First-principles data

| Compound | System | Theory | Remark | ¹⁷O quadrupole coupling C_Q (eQV_zz/h) [MHz] |
|---|---|---|---|---|
| amorphous phase of InGaZnO₄ (3 K/ps quench) | O atom (bonded to 1 In, 1 Ga and 1 Zn; 1.47 Å from the defect) at interstitial H (charge -1; as a hydroxyl; nearest metals In at 2.3 Å, Ga at 2.5 Å, In at 2.5 Å, Ga at 2.8 Å and Zn at 3.0 Å) | HSE06 on r²SCAN geometries | such values missed their lab check; a learned potential made the glass; metals trap two of the electrons, and in HSE06 such forms are almost never as stable as charge +1 | 2.96 |